Within r2SCAN ΔSCF on r2SCAN+rVV10 geometries, a C atom (in CHO2; bonded to H and 2 O) of reacted HCOOH (split into CHO2 (on Ti) and H (on O)) on TiO₂(110) (rutile, clean surface) (surface coverage 0.87 nm⁻²) (remark: other products may be lower; less sure, as electrons probably drifted into a level that the hole pulls down) is found to have a binding energy E_b of the carbon 1s level with respect to the vacuum level of the surface without adsorbates (calibrated to one measured line) of 294.53 eV.
The reaction O-SiHCl2* + NH3 → O-SiHCl(NH2)* + HCl (co-reactant's ligand exchange; following O-H* + SiHCl3 → O-SiHCl2* + HCl; the grafted Si is bonded to one O of the surface) on α-cristobalite SiO₂(101) with 4.9 Q3 silanols (single Si-OH) per nm² (1.63 nm² surface cell) was studied in HSE06-D3(BJ)//r2SCAN+rVV10 (remark: r2SCAN+rVV10 missed its lab check on barriers), where its highest minimum-to-saddle barrier equals 0.53 eV and its saddle-point energy relative to the separated reactants equals -0.20 eV.
cyclo[CCCH₂CH₂CCHCH₂CH₂]* → cyclo[CCCH₂CH₂CCCH₂CH₂]* + H* on Ir(100) was studied in RPBE//rev-vdW-DF2, where its E_a from the adsorbed reactant equals 0.22 eV.
Within r2SCAN on HSE06 geometries, H in an interstitial position paired with H in an interstitial position (Hᵢ–Hᵢ) in zircon (ZrSiO₄) (charge +1, spin 1/2, about C1 symmetry, nucleus: O with 1 H at 0.99 Å, 1 Si at 1.69 Å and 2 Zr at 2.30 to 2.59 Å, 2.3 Å from the atom with the most spin) (remark: this charge is never the stable one; in a test radical the isotropic part was over 25% off the all-electron value) is found to have a ¹⁷O hyperfine coupling (A_xx + A_yy + A_zz)/3 of 0.10 MHz and a ¹⁷O anisotropic HFCC A_aniso (A∥ = A_iso + 2A_aniso) of -1.12 MHz.